Computed values

Q: What does ωB97X-D3(BJ) give for gaseous Mo(CH3CH(CH3)O)I3?
A: The dipole moment is 3.96 D.

Task: estimate the ωB97M-V without VV10//ωB97X-D3(BJ) result for gaseous Cu(acac)(thf) (name: (acetylacetonato)(tetrahydrofuran)copper).
Answer: dipole moment 4.42 D

Q: What does ωB97X-D3(BJ) give for gaseous CuH(acac)(OH) (acac: acetylacetonate) (remark: a species has a lower, rearranged form)?
A: The dipole moment is 3.07 D.